DFT results

PBEsol on HSE06 geometries gives Cu_Zr in monoclinic zirconium dioxide (charge -2, spin 1/2, about C1 symmetry, nucleus: Zr with 7 O at 1.99 to 2.29 Å, 3.75 Å from the atom with the most spin) (remark: not checked against measurements) a ⁹¹Zr nuclear quadrupole coupling constant (NQCC) of -30.5 MHz.